First-principles data

amorphous InGaZnO₄, O atom (bonded to 1 In, 1 Ga and 1 Zn; 3.80 Å from the defect) at interstitial H (charge +1; as a hydroxyl; nearest metals In at 2.6 Å, Ga at 2.7 Å, Zn at 2.7 Å, Zn at 2.8 Å and Ga at 3.0 Å) by DFT-r2SCAN (remark: such values missed their lab check; a learned potential made the glass) -> ¹⁷O quadrupole coupling C_Q (eQV_zz/h) 4.66 MHz, electric field gradient asymmetry parameter 0.62
amorphous multicomponent oxide with In, Ga and Zn cations in a mole ratio of 1:3:6, O atom (bonded to 2 Ga and 1 Zn at 1.83 to 1.91 Å), defect-free, melt-quenched sample 1 by r2SCAN with semicore states (remark: such values missed their lab check; a learned potential made the glass) -> ¹⁷O quadrupole coupling C_Q (eQV_zz/h) 4.73 MHz
amorphous multicomponent oxide with In, Ga and Zn cations in a mole ratio of 10:1:1, O atom (bonded to 3 In; 3.77 Å from the defect) at interstitial H (charge -1; as a hydroxyl; nearest metals In at 2.6 Å, Ga at 2.7 Å, In at 2.7 Å, In at 2.7 Å and In at 2.8 Å) by DFT-r2SCAN (remark: such values missed their lab check; a learned potential made the glass; it may ionize in a larger cell; metals trap two of the electrons, and in HSE06 such forms are almost never as stable as charge +1) -> ¹⁷O quadrupole coupling C_Q (eQV_zz/h) 4.48 MHz, electric field gradient asymmetry parameter 0.03
amorphous multicomponent oxide with In, Ga and Zn cations in a mole ratio of 4:2:3, O atom (bonded to 2 In and 1 Zn; 3.29 Å from the defect) at an O vacancy (charge +2; the missing O was bonded to 1 In, 1 Ga and 1 Zn; nearest metals Zn at 2.2 Å, In at 2.2 Å, Ga at 2.3 Å, Zn at 3.3 Å and In at 3.4 Å) by DFT-r2SCAN (remark: such values missed their lab check; a learned potential made the glass) -> ¹⁷O quadrupole coupling C_Q (eQV_zz/h) 4.89 MHz, electric field gradient asymmetry parameter 0.68
amorphous In-Ga-Zn oxide (In:Ga:Zn = 2:1:1), O atom (bonded to 3 In and 1 Zn; 3.89 Å from the defect) at interstitial H (charge -1; as a hydroxyl; nearest metals Ga at 2.4 Å, Zn at 2.5 Å, In at 2.6 Å, Zn at 2.7 Å and Ga at 3.1 Å) by HSE06 on r2SCAN geometries (remark: such values missed their lab check; a learned potential made the glass; metals trap two of the electrons, and in HSE06 such forms are almost never as stable as charge +1; includes a lasting rearrangement of the glass) -> ¹⁷O quadrupole coupling C_Q (eQV_zz/h) 1.67 MHz
amorphous GaZnO_x (Ga/Zn = 1/2), O atom (bonded to 4 Zn; 3.61 Å from the defect) at interstitial H (charge -1; as a hydroxyl; nearest metals Zn at 2.5 Å, Zn at 2.7 Å, Zn at 2.8 Å, Ga at 2.9 Å and Ga at 3.0 Å) by DFT-r2SCAN (remark: such values missed their lab check; a learned potential made the glass; it may ionize in a larger cell; metals trap two of the electrons, and in HSE06 such forms are almost never as stable as charge +1) -> ¹⁷O quadrupole coupling C_Q (eQV_zz/h) 1.66 MHz, electric field gradient asymmetry parameter 0.83
amorphous InGaO_x (In/Ga = 3/1), O atom (bonded to 3 In; 3.27 Å from the defect) at interstitial H (charge -1; as a hydroxyl; nearest metals In at 2.7 Å, In at 2.7 Å, In at 2.7 Å, Ga at 2.8 Å and In at 3.2 Å) by LAK on r2SCAN geometries (remark: such values missed their lab check; a learned potential made the glass; metals trap two of the electrons, and in HSE06 such forms are almost never as stable as charge +1; includes a lasting rearrangement of the glass) -> ¹⁷O quadrupole coupling C_Q (eQV_zz/h) -1.99 MHz
amorphous In-Ga-Zn oxide (In:Ga:Zn = 1:3:2), O atom (bonded to 1 Ga and 3 Zn; to 1 Ga and 2 Zn without the defect; 3.53 Å from the defect) at interstitial H (charge +1; as a hydroxyl; nearest metals Zn at 2.2 Å, Zn at 2.4 Å, Ga at 2.4 Å, Zn at 2.5 Å and Zn at 2.5 Å) by HSE06 on r2SCAN geometries (remark: such values missed their lab check; a learned potential made the glass) -> ¹⁷O quadrupole coupling C_Q (eQV_zz/h) 2.96 MHz
amorphous multicomponent oxide with In, Ga and Zn cations in a mole ratio of 1:1:4, O atom (bonded to 4 Zn at 1.94 to 2.08 Å), defect-free, melt-quenched sample 4 by LAK on r2SCAN geometries (remark: such values missed their lab check; a learned potential made the glass; the sign means little, as η is near 1) -> ¹⁷O quadrupole coupling C_Q (eQV_zz/h) 3.21 MHz
amorphous multicomponent oxide with In, Ga and Zn cations in a mole ratio of 2:1:2, O atom (bonded to 2 In, 1 Ga and 1 Zn at 1.87 to 2.37 Å), defect-free, melt-quenched sample 4 by r2SCAN with semicore states (remark: such values missed their lab check; a learned potential made the glass) -> ¹⁷O quadrupole coupling C_Q (eQV_zz/h) -2.61 MHz
amorphous multicomponent oxide with In, Ga and Zn cations in a mole ratio of 5:1:3, O atom (bonded to 2 In, 1 Ga and 1 Zn at 1.86 to 2.26 Å), defect-free, melt-quenched sample 1 by HSE06 on r2SCAN geometries (remark: such values missed their lab check; a learned potential made the glass) -> ¹⁷O quadrupole coupling C_Q (eQV_zz/h) 2.93 MHz
amorphous multicomponent oxide with In, Ga and Zn cations in a mole ratio of 3:1:2, O atom (bonded to 2 In and 2 Zn at 1.89 to 2.40 Å), defect-free, melt-quenched sample 7 by LAK on r2SCAN geometries (remark: such values missed their lab check; a learned potential made the glass) -> ¹⁷O quadrupole coupling C_Q (eQV_zz/h) -2.23 MHz
amorphous In₂O₃, O atom (bonded to 3 In; 3.97 Å from the defect) at interstitial H (charge -1; as H on metal; nearest metals In at 1.9 Å, In at 1.9 Å, In at 2.6 Å, In at 2.6 Å and In at 3.8 Å) by LAK on r2SCAN geometries (remark: such values missed their lab check; a learned potential made the glass; usually not the lowest form at this charge) -> ¹⁷O quadrupole coupling C_Q (eQV_zz/h) 4.74 MHz
amorphous In-Ga oxide (In:Ga = 1:5), O atom (bonded to 3 Ga; 2.87 Å from the defect) at an O vacancy (charge 0; the missing O was bonded to 4 Ga; nearest metals Ga at 1.3 Å, Ga at 1.6 Å, Ga at 2.3 Å, Ga at 2.3 Å and Ga at 3.4 Å) by HSE06 on r2SCAN geometries (remark: such values missed their lab check; a learned potential made the glass) -> ¹⁷O quadrupole coupling C_Q (eQV_zz/h) 5.07 MHz
amorphous In-Ga oxide (In:Ga = 1:1), O atom (bonded to 2 In and 1 Ga at 1.94 to 2.03 Å), defect-free, quenched sample 3 by DFT-r2SCAN (remark: such values missed their lab check; a learned potential made the glass) -> ¹⁷O quadrupole coupling C_Q (eQV_zz/h) 5.63 MHz, electric field gradient asymmetry parameter 0.12
amorphous multicomponent oxide with In, Ga and Zn cations in a mole ratio of 4:1:1, O atom (bonded to 2 In and 1 Zn; 3.72 Å from the defect) at interstitial H (charge +1; as a hydroxyl; nearest metals Zn at 2.4 Å, In at 2.5 Å, In at 2.6 Å, In at 2.7 Å and In at 2.7 Å) by HSE06 on r2SCAN geometries (remark: such values missed their lab check; a learned potential made the glass) -> ¹⁷O quadrupole coupling C_Q (eQV_zz/h) 4.68 MHz